Computed values

According to r²SCAN+rVV10, the band of the bend of OH bonded to Si (mixed with the Si-O stretch of OH bonded to Si; motion of the slab's own bonds; the higher in wavenumber of 2 such; 2 modes per cell) at the reacting site before the step O-SiMe3* + ZrCl4 → O-ZrCl3* + SiMe3Cl (earlier: SiMe3(NMe2) binds at O-H and loses NMe2 as HNMe2) on Q³ α-cristobalite SiO$_{2}$(101) surface (4.9 SiOH nm⁻²) (in-plane cell area of 1.6 nm²) (remark: such values missed their lab check in r2SCAN+rVV10) has a harmonic wavenumber of the band's lowest mode of 964 cm-1 and a harmonic wavenumber of the band's highest mode of 984 cm-1.